{"compound": "O vacancy near the interface of HfO₂/SiO₂ on Si(001)", "system": "0.1 Å into a-SiO₂ from interface 3, where SiO₂ meets HfO₂ (second interface), site with 3 bonds to Hf", "method": "r2SCAN", "remark": "one site in one model; shallow levels aren't counted", "stable charge state at the Si VBM [e]": 1, "stable charge state at the Si CBM [e]": 0.00}
{"compound": "wurtzite AlN", "space_group": "P6₃mc", "system": "nearest-neighbor V_N–Si_Al pair, charge -1, spin 1/2, about Cs symmetry, nucleus: Al with 4 N at 1.89 to 1.91 Å, 3.33 Å from the atom with the most spin, mean of 2 alike", "method": "PBEsol on HSE06 geometries", "²⁷Al quadrupolar coupling constant [MHz]": -2.25, "integrated spin magnetization in the atom's Voronoi volume [electrons]": 0.007}
{"compound": "GaAs", "space_group": "F4̄3m", "system": "Sn replacing Ga at the As-core Frank partial of vacancy type, (111) stacking fault bounded by a 1/3⟨111⟩ partial running along ⟨110⟩, minimum-energy core found, linear defect density 1 per 16.0 Å", "method": "r2SCAN", "nearest-neighbour distance of Sn in the bulk, charge state +1 [Å]": 2.60, "net charge on the tin atom from Löwdin population analysis, for the bulk defect with total charge +1 [e]": 0.50}
{"compound": "Mn substituting for Ni at the (011) twin boundary in MnP-type NiSi", "system": "3.01 solute atoms per nm²", "method": "LDA + Landauer transport", "remark": "the same calculation in r2SCAN missed its lab check on pure metals' clean boundaries; the functionals differ widely on the added resistance; what a magnetic solute adds depends strongly on the functional; the functionals differ on the solute's moment; may not be converged; its magnetic state is unsure", "excess specific resistance relative to the clean boundary [fΩ m²]": 0.65, "RA product [fΩ m²]": 2.41, "⟨R⟩, average electron reflection probability [%]": 58.0, "areal Landauer conductance [×10¹⁵ S/m²]": 0.2403}